First-principles data

According to RPBE, a Ca2Cu3(010) slab [Cmce] (remark: relaxed again to a volume 8% larger than its try's) has a hydrogen adsorption energy calculated with the RPBE functional of -0.46 eV, a sulfur adsorption energy calculated with the RPBE functional of -2.92 eV and a RPBE adsorption energy difference E_ads(H) − E_ads(S) of 2.46 eV.
According to RPBE, a Pr5Eu(010) slab [Cmmm] has a hydrogen adsorption energy calculated with the RPBE functional of -0.65 eV.